formula	system	method	remark	magnitude of the in-plane relative cation–anion displacement in the middle of the slab [Å]	magnitude of the out-of-plane cation–anion polar displacement at the film center [Å]
free-standing (101) slab of nonpolar orthorhombic (Pbcn) Hf₀.₅Zr₀.₅O₂ with 8 cation layers	indexed on a 4.9 × 5.7 × 5.2 Å cell, Hf and Zr in alternate planes, bare	r2SCAN+rVV10	not checked against measurements; it may have no barrier to the lower form; only metastable	0.068	0.009
free-standing ZrO₂ slab (parent phase: monoclinic P21/c, orientation: (010), cation layers: 6)	2×1 cell, bare	r2SCAN+rVV10	not checked against measurements	0.046	0.000